DFT results

- AgPd4O8 (C2/m, monoclinic): r2SCAN nearest neighbours (Pd–O) 2.00 Å, nearest neighbours (Ag–O) 2.32 Å
- C16H20MnN6O8 (P-1, triclinic): r2SCAN+rVV10 computed band gap 1.2 eV